Crystal, Space group, Case, Method, Remark, Isotropic ⁹¹Zr hyperfine coupling a [MHz]
monoclinic zirconia, P21/c, "Si_Zr-Si_Zr associate, charge -1, spin 1/2, about C1 symmetry, nucleus: Zr with 7 O at 2.03 to 2.31 Å, 5.79 Å from the atom with the most spin", HSE, "hardly checked against measurements for such a metal; this charge is never the stable one; much of the isotropic part may be the PAW potential's error; the isotropic part is numerically unsure by about 3 MHz; the orbital term is left out, and may be large; the isotropic part lacks core polarization", -9.00